Simulation summary

r2SCAN molecular dynamics predicts that the recoil ejection of O from the surface of amorphous HfO2 (bare surface) (O atom 1.21 Å below the topmost atom, with 3 O-Hf bonds to the surface, 11.13 eV recoil along the outward surface normal, 1.19 nm² cell, 0 K, single trajectory) (remark: a learned potential made the glass) has a displacement of O along the outward surface normal after 4.74 fs of 0.54 Å, a displacement of O along the outward surface normal after 10.08 fs of 1.07 Å, a displacement of O along the outward surface normal after 15.48 fs of 1.50 Å, a displacement of O along the outward surface normal after 23.62 fs of 2.01 Å, a displacement of O along the outward surface normal after 34.92 fs of 2.57 Å and a displacement of O along the outward surface normal after 45.81 fs of 3.02 Å.